Simulation summary

[r2SCAN] trirutile VTa2O6, Sn-on-vanadium substitution (Sn_V), substituted fraction x = 1/4 (remark: not the ground state): lattice constant a = 4.805 Å, c = 9.280 Å, mean dopant-site bond length (CN = 6) = 2.297 Å, volume change per atom = 3.266 %
[r2SCAN] Ni2PtCo3 (#156), (11-20) surface, film thickness 7.7 Å: WF = 4.49 eV
[LDA] CrCoAs2 (#31), (100) surface, film thickness 5.2 Å (remark: doubtful: it includes the strain energy of another functional's geometry): specific surface energy = 1.59 J/m^2
[r2SCAN+SOC] AgLa2Si (#11), neutral native Si interstitial (Si_i), 32 atoms per supercell, pure elements as reference (remark: doubtful: it includes the strain energy of another functional's geometry): E_f = -0.18 eV
[r2SCAN] Al6P2As3Sb (#156): calculated maximum gap around the Fermi energy = 0.823 eV, calculated E_gap (HOMO-LUMO) = 0.823 eV
[PBEsol+SOC] HfPd3 (Pm-3m) (remark: doubtful: the average over energy may be far from the value at the Fermi level itself, and can even change the other way): density of states N(E) averaged over approximately EF ± 0.4 eV = 0.604 states/eV per atom
[r2SCAN] Heusler InAu2Y: enthalpy of formation = -0.78 eV per atom
[PBEsol] PtSbAs (P213), (001) surface, 6.2 Å film: specific surface energy = 0.98 J/m^2